Simulation summary

At the rev-vdW-DF2 level, an ordered monolayer of the alkyne C10H18 (R-C≡CH → RCC* + ½ H2, R = octyl) on bare Co(0001) (4.76 molecules per nm², 1 per cell) (remark: not checked against measurements; uncertain by about 0.2 μB) shows a change in the ferromagnetic slab's spin moment on coating of -1.5 μB per molecule.